| crystal | system | theory | remark | interaction energy ΔE_int at 1.1 Å [eV] | interaction energy ΔE_int at 1.2 Å [eV] | interaction energy ΔE_int at 1.3 Å [eV] | interaction energy ΔE_int at 1.4 Å [eV] | interaction energy ΔE_int at 1.5 Å [eV] | interaction energy ΔE_int at 1.6 Å [eV] |
|---|---|---|---|---|---|---|---|---|---|
| isolated Na⁰–Nb⁰ atom pair | lowest-lying state found, measured from the free-atom dissociation limit | scalar-relativistic ωB97M-V | not checked against measurements | 56.97 | 38.32 | 25.43 | 16.88 | 11.28 | 7.612 |